wurtzite GaN (P63mc), Pd incorporated on the Ga sublattice (Pd_Ga), overall spin moment 2 μB when the defect charge is +1, 3 μB when it is 0
functional: HISS + one-dimensional multiphonon theory with HSE06 coupling
remark: such values missed their lab check badly, and real capture can be far faster
direct multiphonon capture cross-section at 300 K (hole capture at charge 0): 1.4e-16 cm²

InGaZnO4 (P2/m), Hg incorporated on the Ga sublattice (Hg_Ga), ordered cations, spin moment of 1 μB in the 0 charge state and 0 μB in the -1 charge state
functional: HSE06 + one-dimensional multiphonon theory
remark: from an extrapolated curve; other routes probably dominate; such values missed their lab check badly, and real capture can be far faster
direct multiphonon capture cross-section at 300 K (hole capture at charge -1): 2.1e-17 cm²
direct multiphonon capture cross-section at 150 K (hole capture at charge -1): 2.6e-17 cm²
direct multiphonon capture cross-section at 450 K (hole capture at charge -1): 1.9e-17 cm²
direct multiphonon capture coefficient at 300 K (hole capture at charge -1): 1.7e-10 cm³/s
activation energy of the capture cross-section near 300 K (hole capture at charge -1): 0.00 eV

beta-Ga2O3 (C2/m), interstitial C, net spin 0 μB at charge +2 and 1 μB at charge +1
functional: HSE06 + one-dimensional multiphonon theory
remark: one charge is never the lowest (negative U); from an extrapolated curve; other routes probably dominate; such values missed their lab check badly, and real capture can be far faster
direct multiphonon capture cross-section at 300 K (electron capture at charge +2): 3.4e-17 cm²
direct multiphonon capture cross-section at 150 K (electron capture at charge +2): 5.1e-18 cm²
direct multiphonon capture cross-section at 450 K (electron capture at charge +2): 1e-16 cm²
direct multiphonon capture coefficient at 300 K (electron capture at charge +2): 7.7e-10 cm³/s
activation energy of the capture cross-section near 300 K (electron capture at charge +2): 0.08 eV

cubic In2O3, In vacancy (V_In), 6-coordinate In site, mean In–O bond length 2.19 Å, spin-only moments 1 μB (charge 0) and 0 μB (charge -1)
functional: HISS + one-dimensional multiphonon theory with HSE06 coupling
remark: one charge is never the lowest (negative U); the host also self-traps holes; other routes probably dominate; such values missed their lab check badly, and real capture can be far faster
direct multiphonon capture cross-section at 300 K (hole capture at charge -1): 1.8e-16 cm²

4H-SiC (P63mc), Ag on Si's site, on the hexagonal site of Si, net spin 3 μB at charge 0 and 2 μB at charge -1
functional: HSE06 + one-dimensional multiphonon theory
remark: the spin is unsure; from an extrapolated curve; other routes probably dominate; such values missed their lab check badly, and real capture can be far faster
direct multiphonon capture cross-section at 300 K (electron capture at charge 0): 1.2e-23 cm²
direct multiphonon capture cross-section at 150 K (electron capture at charge 0): 6.7e-24 cm²
direct multiphonon capture cross-section at 450 K (electron capture at charge 0): 3.7e-23 cm²
direct multiphonon capture coefficient at 300 K (electron capture at charge 0): 2.3e-16 cm³/s
activation energy of the capture cross-section near 300 K (electron capture at charge 0): 0.05 eV

monoclinic HfO2 (P21/c), Si incorporated on the Hf sublattice (Si_Hf), overall spin moment 1 μB when the defect charge is -1, 0 μB when it is -2
functional: HSE06 + one-dimensional multiphonon theory
remark: such values missed their lab check badly, and real capture can be far faster
direct multiphonon capture cross-section at 300 K (electron capture at charge -1): 1.5e-16 cm²
direct multiphonon capture cross-section at 150 K (electron capture at charge -1): 3.6e-17 cm²
direct multiphonon capture cross-section at 450 K (electron capture at charge -1): 2.9e-16 cm²
direct multiphonon capture coefficient at 300 K (electron capture at charge -1): 1.4e-09 cm³/s
activation energy of the capture cross-section near 300 K (electron capture at charge -1): 0.05 eV

beta-Si3N4 (P63/m), Se incorporated on the N sublattice (Se_N), N site with 3 Si ligands, mean bond length 1.73 Å, net spin moment 0 μB when the charge is +1 and 1 μB when it is 0, metastable geometry at charge +1
functional: DD-r2SCAN + one-dimensional multiphonon theory with HSE06 coupling
remark: one charge is never the lowest (negative U); one vibration describes it poorly; such values missed their lab check badly, and real capture can be far faster
direct multiphonon capture cross-section at 300 K (hole capture at charge 0): 3.7e-22 cm²

alpha-quartz SiO2 (P3221), H interstitial neighboring Hf incorporated on the Si sublattice (H_i–Hf_Si), overall spin moment 0 μB when the defect charge is +1, 1 μB when it is 0
functional: r2SCAN + one-dimensional multiphonon theory with HSE06 coupling
remark: one charge is never the lowest (negative U); from an extrapolated curve; near or past the s-wave limit, so it only shows fast capture; depends on where the coupling is taken; such values missed their lab check badly, and real capture can be far faster
direct multiphonon capture cross-section at 300 K (electron capture at charge +1): 2e-12 cm²